| crystal | space group | case | theory | result |
|---|---|---|---|---|
| CaPd3 | Pm-3m | interstitial H | DFT-r2SCAN | binding energy of a single interstitial H atom 0.57 eV; partial atomic volume of a single added H atom 2.6 Å³; difference in total cell magnetic moment (with minus without one interstitial H atom) 0.00 μ_B |
| Rb4H3Cl | Im-3m | - | DFT-HSE06 | calculated VBM–CBM gap 3.88 eV |
| P in Si(001) exposed to I at Δμ_I = −0.48 eV | - | - | DFT-r2SCAN | excess surface free energy per unit area 0.831 J m-2; clearing potential Δμ_clear -1.11 eV; margin to a phase boundary 0.51 eV |
| Cu overlayer formed on Rh(100) at T = 280 K and F = 0.001 ML s⁻¹ | - | - | PBE hop and exchange barriers with kinetic Monte Carlo | fraction of atoms that exchange places with seed atoms 0.0 % |
| Cs2Th(AsO4)2 | I4_1/amd, No. 141 | Ge atom occupying an As lattice site (Ge_{As}) | the study of a defect (r²SCAN, against HSE06's band edges, with one trapped carrier's self-interaction removed) | E_peak of the acceptor emission 2.07 eV; defect formation energy E_f (EF at midgap, most favorable chemical potentials) 0.95 eV |
| Hg2PCl2 | C2/m, No. 12 | - | r²SCAN+rVV10 | static dielectric constant κ 22.8 |
| Rh3Ga3Ge4 | I-42m, No. 121 | - | DFT-r2SCAN | net spin moment 0.00 Bohr magnetons per atom |
| NaNi2P2 (101) | I4/mmm, No. 139 | no spin | DFT-PBE | surface energy 0.74 J m-2 |
| LiAg2I3 | Imm2, No. 44 | - | r²SCAN+rVV10 | formation energy per atom -0.62 eV per atom |
| Dy3Ag4Ge4 | Immm | (110) surface | DFT-r2SCAN | E_vac − EF 3.19 eV |
| LaIrGaSnSi (100) | P4/nmm, No. 129 | - | DFT-r2SCAN | surface energy 0.96 J m-2 |
| CuI:Se (N_Se = 10^19.25 cm⁻³, T_growth = 250 °C, anion share = 1) | - | - | VASP (PBEsol with hybrid band edges) | log10 of the p-type carrier density in 1/cm³ 19.10; log10 of the compensating charge concentration in cm⁻³ 18.95; dopant supersaturation 0.173 eV |
| Y(SH)S | P2_1/m, No. 11 | - | DFT-r2SCAN | cell volume per atom 19.2 Å³ per atom |
| ScZrN2 | R-3m, No. 166 | - | DFT-r2SCAN | bulk modulus B 237 GPa |
| perovskite KMgF3 | Pm-3m | - | DFT-r2SCAN | formation energy per atom -3.58 eV per atom |
| WSe2:Nb (20% WS2, [Nb] = 10^20.7 cm⁻³, growth temperature 1100 °C, anion share 0.65) | - | - | HSE06 with charged-cell correction | acceptor depth 0.147 eV |